Calculated properties

| Compound | Symmetry | Case | Method | Result |
|---|---|---|---|---|
| Zn2Ni3O8 | C2/m | - | AMSET without the carriers' screening of phonons (r2SCAN's bands fitted to HSE06's, with spin-orbit coupling) | mobility of electrons at 900 K by AMSET 3 cm²/(V s); peak power factor with electrons at 900 K by AMSET 13.5 μW/(cm K²); Seebeck coefficient with 10¹⁹ electrons per cm³ at 900 K by AMSET -584 μV/K; peak figure of merit with electrons at 900 K for an assumed lattice 0.89; mobility of electrons at 900 K by AMSET along the second-best axis 3 cm²/(V s); rate at which polar phonons scatter electrons in the pure crystal at 900 K 244.6 per ps |
| K₄ZnGa₁₂P₁₀ | I4̄3m | temperature: 900, bands: hse06, carriers: electrons, doping: 19 | AMSET without the carriers' screening of phonons (r2SCAN's bands fitted to HSE06's, with spin-orbit coupling) | mobility of electrons at 900 K by AMSET 41 cm²/(V s); mobility of electrons at 900 K by AMSET along the second-best axis 41 cm²/(V s); share of polar phonons in the pure crystal's scattering of electrons at 900 K 97 %; rate at which polar phonons scatter electrons in the pure crystal at 900 K 89.9 per ps; mobility with 10¹⁹ electrons per cm³ at 900 K by AMSET 36 cm²/(V s); conductivity with 10¹⁹ electrons per cm³ at 900 K by AMSET 58 S/cm |
| Si₂Te₃ (silicon telluride) | P1 | temperature: 900, bands: hse06, carriers: electrons, doping: 19 | AMSET without the carriers' screening of phonons (r2SCAN's bands fitted to HSE06's, with spin-orbit coupling) | mobility of electrons at 900 K by AMSET 2 cm²/(V s); mobility of electrons at 900 K by AMSET along the second-best axis 2 cm²/(V s); share of polar phonons in the pure crystal's scattering of electrons at 900 K 86 %; rate at which polar phonons scatter electrons in the pure crystal at 900 K 180.3 per ps; mobility with 10¹⁹ electrons per cm³ at 900 K by AMSET 2 cm²/(V s); conductivity with 10¹⁹ electrons per cm³ at 900 K by AMSET 2 S/cm |
| Zn₂GeSe₄ | I4̄2m | temperature: 900, bands: hse06, carriers: electrons, doping: 19 | AMSET without the carriers' screening of phonons (r2SCAN's bands fitted to HSE06's, with spin-orbit coupling) | mobility of electrons at 900 K by AMSET 12 cm²/(V s); mobility of electrons at 900 K by AMSET along the second-best axis 14 cm²/(V s); share of polar phonons in the pure crystal's scattering of electrons at 900 K 93 %; rate at which polar phonons scatter electrons in the pure crystal at 900 K 214.8 per ps; mobility with 10¹⁹ electrons per cm³ at 900 K by AMSET 10 cm²/(V s); conductivity with 10¹⁹ electrons per cm³ at 900 K by AMSET 16 S/cm |
| Ag₂AuGe₅P₆ | I4̄2m | temperature: 900, bands: hse06, carriers: electrons, doping: 19 | AMSET without the carriers' screening of phonons (r2SCAN's bands fitted to HSE06's, with spin-orbit coupling) | mobility of electrons at 900 K by AMSET 193 cm²/(V s); mobility of electrons at 900 K by AMSET along the second-best axis 191 cm²/(V s); share of polar phonons in the pure crystal's scattering of electrons at 900 K 90 %; rate at which polar phonons scatter electrons in the pure crystal at 900 K 27.4 per ps; mobility with 10¹⁹ electrons per cm³ at 900 K by AMSET 148 cm²/(V s); conductivity with 10¹⁹ electrons per cm³ at 900 K by AMSET 239 S/cm |
| Cu₂ZnO₄ | I4₁/amd | - | AMSET without the carriers' screening of phonons (r2SCAN's bands fitted to HSE06's, with spin-orbit coupling) | mobility of electrons at 900 K by AMSET 5 cm²/(V s); peak power factor with electrons at 900 K by AMSET 25.1 μW/(cm K²); Seebeck coefficient with 10¹⁹ electrons per cm³ at 900 K by AMSET -594 μV/K; peak figure of merit with electrons at 900 K for an assumed lattice 1.26; mobility of electrons at 900 K by AMSET along the second-best axis 7 cm²/(V s); rate at which polar phonons scatter electrons in the pure crystal at 900 K 253.1 per ps |
| rock-salt ScN | Fm-3m | - | AMSET without the carriers' screening of phonons (r2SCAN's bands fitted to HSE06's, with spin-orbit coupling) | mobility of electrons at 900 K by AMSET 47 cm²/(V s); peak power factor with electrons at 900 K by AMSET 24.6 μW/(cm K²); Seebeck coefficient with 10¹⁹ electrons per cm³ at 900 K by AMSET -361 μV/K; peak figure of merit with electrons at 900 K for an assumed lattice 1.05; mobility of electrons at 900 K by AMSET along the second-best axis 47 cm²/(V s); rate at which polar phonons scatter electrons in the pure crystal at 900 K 130.8 per ps |
| CsCuO | Cmcm | temperature: 900, bands: hse06, carriers: electrons, doping: 19 | AMSET without the carriers' screening of phonons (r2SCAN's bands fitted to HSE06's, with spin-orbit coupling) | mobility of electrons at 900 K by AMSET 1 cm²/(V s); mobility of electrons at 900 K by AMSET along the second-best axis 1 cm²/(V s); share of polar phonons in the pure crystal's scattering of electrons at 900 K 98 %; rate at which polar phonons scatter electrons in the pure crystal at 900 K 1244.2 per ps; mobility with 10¹⁹ electrons per cm³ at 900 K by AMSET 1 cm²/(V s); conductivity with 10¹⁹ electrons per cm³ at 900 K by AMSET 2 S/cm |
| Pd3SnO8 | P21/c | temperature: 900, bands: hse06, carriers: electrons, doping: 19 | AMSET without the carriers' screening of phonons (r2SCAN's bands fitted to HSE06's, with spin-orbit coupling) | mobility of electrons at 900 K by AMSET 24 cm²/(V s); mobility of electrons at 900 K by AMSET along the second-best axis 28 cm²/(V s); share of polar phonons in the pure crystal's scattering of electrons at 900 K 85 %; rate at which polar phonons scatter electrons in the pure crystal at 900 K 65.3 per ps; mobility with 10¹⁹ electrons per cm³ at 900 K by AMSET 21 cm²/(V s); conductivity with 10¹⁹ electrons per cm³ at 900 K by AMSET 34 S/cm |
| Ag₂ZnO₂ | P4₁2₁2 | temperature: 900, bands: hse06, carriers: electrons, doping: 19 | AMSET without the carriers' screening of phonons (r2SCAN's bands fitted to HSE06's, with spin-orbit coupling) | mobility of electrons at 900 K by AMSET 17 cm²/(V s); mobility of electrons at 900 K by AMSET along the second-best axis 14 cm²/(V s); share of polar phonons in the pure crystal's scattering of electrons at 900 K 97 %; rate at which polar phonons scatter electrons in the pure crystal at 900 K 192.4 per ps; mobility with 10¹⁹ electrons per cm³ at 900 K by AMSET 15 cm²/(V s); conductivity with 10¹⁹ electrons per cm³ at 900 K by AMSET 24 S/cm |
| Zn₃As₂Se₆ | I4̄3m | temperature: 900, bands: hse06, carriers: electrons, doping: 19 | AMSET without the carriers' screening of phonons (r2SCAN's bands fitted to HSE06's, with spin-orbit coupling) | mobility of electrons at 900 K by AMSET 6 cm²/(V s); mobility of electrons at 900 K by AMSET along the second-best axis 6 cm²/(V s); share of polar phonons in the pure crystal's scattering of electrons at 900 K 92 %; rate at which polar phonons scatter electrons in the pure crystal at 900 K 237.3 per ps; mobility with 10¹⁹ electrons per cm³ at 900 K by AMSET 5 cm²/(V s); conductivity with 10¹⁹ electrons per cm³ at 900 K by AMSET 8 S/cm |
| KMo₂O₄ | P1 | temperature: 900, bands: hse06, carriers: electrons, doping: 19 | AMSET without the carriers' screening of phonons (r2SCAN's bands fitted to HSE06's, with spin-orbit coupling) | mobility of electrons at 900 K by AMSET 4 cm²/(V s); mobility of electrons at 900 K by AMSET along the second-best axis 0.0 cm²/(V s); share of polar phonons in the pure crystal's scattering of electrons at 900 K 94 %; rate at which polar phonons scatter electrons in the pure crystal at 900 K 493.8 per ps; mobility with 10¹⁹ electrons per cm³ at 900 K by AMSET 4 cm²/(V s); conductivity with 10¹⁹ electrons per cm³ at 900 K by AMSET 7 S/cm |
| AgScSe₂ | P3m1 | temperature: 900, bands: hse06, carriers: electrons, doping: 19 | AMSET without the carriers' screening of phonons (r2SCAN's bands fitted to HSE06's, with spin-orbit coupling) | mobility of electrons at 900 K by AMSET 4 cm²/(V s); mobility of electrons at 900 K by AMSET along the second-best axis 5 cm²/(V s); share of polar phonons in the pure crystal's scattering of electrons at 900 K 92 %; rate at which polar phonons scatter electrons in the pure crystal at 900 K 380.7 per ps; mobility with 10¹⁹ electrons per cm³ at 900 K by AMSET 4 cm²/(V s); conductivity with 10¹⁹ electrons per cm³ at 900 K by AMSET 6 S/cm |
| AgCuB2Se4 | P2221 | temperature: 900, bands: hse06, carriers: electrons, doping: 19 | AMSET without the carriers' screening of phonons (r2SCAN's bands fitted to HSE06's, with spin-orbit coupling) | mobility of electrons at 900 K by AMSET 42 cm²/(V s); mobility of electrons at 900 K by AMSET along the second-best axis 46 cm²/(V s); share of polar phonons in the pure crystal's scattering of electrons at 900 K 93 %; rate at which polar phonons scatter electrons in the pure crystal at 900 K 78.8 per ps; mobility with 10¹⁹ electrons per cm³ at 900 K by AMSET 34 cm²/(V s); conductivity with 10¹⁹ electrons per cm³ at 900 K by AMSET 55 S/cm |
| TaCu3Po4 | P-43m | temperature: 900, bands: hse06, carriers: electrons, doping: 19 | AMSET without the carriers' screening of phonons (r2SCAN's bands fitted to HSE06's, with spin-orbit coupling) | mobility of electrons at 900 K by AMSET 22 cm²/(V s); mobility of electrons at 900 K by AMSET along the second-best axis 22 cm²/(V s); share of polar phonons in the pure crystal's scattering of electrons at 900 K 79 %; rate at which polar phonons scatter electrons in the pure crystal at 900 K 48.6 per ps; mobility with 10¹⁹ electrons per cm³ at 900 K by AMSET 17 cm²/(V s); conductivity with 10¹⁹ electrons per cm³ at 900 K by AMSET 27 S/cm |
| scheelite-type LuVO4 | I41/a | - | AMSET without the carriers' screening of phonons (r2SCAN's bands fitted to HSE06's, with spin-orbit coupling) | mobility of electrons at 900 K by AMSET 1 cm²/(V s); peak power factor with electrons at 900 K by AMSET 2.5 μW/(cm K²); Seebeck coefficient with 10¹⁹ electrons per cm³ at 900 K by AMSET -564 μV/K; peak figure of merit with electrons at 900 K for an assumed lattice 0.21; mobility of electrons at 900 K by AMSET along the second-best axis 1 cm²/(V s); rate at which polar phonons scatter electrons in the pure crystal at 900 K 751.1 per ps |